| Compound | Case | Functional | Shortest adsorbate-surface Cl···Cl contact (non-bonded) [Å] | Largest adsorption-induced change in Si-Cl bond length [Å] | Largest adsorption-induced change in Si-H bond length [Å] |
|---|---|---|---|---|---|
| SiH$_{2}$Cl$_{2}$ on Cl-terminated Ge(111), all top-layer Ge dangling bonds capped by Cl | molecular adsorbate, areal density 0.80 nm⁻² | r2SCAN+rVV10 | 3.62 | 0.002 | 0.000 |